Simulation summary

We ran one-shot HSE06 on r²SCAN+rVV10 orbitals and geometries on a free-standing (110) slab of polar orthorhombic (Pca21) HfO2 with 8 cation layers (polar along c, each face carrying 1 NH in place of 1 O per 36 Å²) (remark: not checked against measurements; sensitive to the arrangement of H; the k-mesh can miss a band edge) and found that its ionisation energy (mean of both faces) is 6.14 eV, its χ (mean of both faces) is 1.28 eV and its calculated band gap (counting any surface states) is 4.86 eV.

When a free-standing (110) film of 8 cation layers cut from monoclinic (P21/c) ZrO2 (bare) is calculated with r²SCAN+rVV10 (remark: not checked against measurements; the k-mesh can miss a band edge), the ionisation energy (mean of both faces) is 6.04 eV, the χ (mean of both faces) is 1.85 eV and the calculated band gap (counting any surface states) is 4.19 eV.

When an isolated slab with 8 metal-atom layers built from bulk P42/nmc Hf0.5Zr0.5O2 in the (112) orientation (Miller indices referred to a 3.6 × 3.6 × 5.2 Å cell, alternating Hf and Zr planes, 1 HF adsorbed per 37 Å² cell on each surface) is calculated with one-shot HSE06 on r²SCAN+rVV10 orbitals and geometries (remark: this method missed its lab check; it may have no barrier to the lower form; sensitive to the arrangement of H; only metastable; the k-mesh can miss a band edge), the ionisation energy I from bulk E_v at the face with higher E_vac is 9.44 eV and the depth of the bulk valence band maximum below the lower of the two surface vacuum levels is 9.33 eV.